Simulation summary

crystal	space group	theory	remark	ΔE_mix vs. R3m Bi3SbSe2Te4 and R3m As3SbSe2Te4 [meV per atom]
BiAs5Sb2Se4Te8	Pm, #6	B1WC	doubtful: it includes the strain energy of another functional's geometry	11.94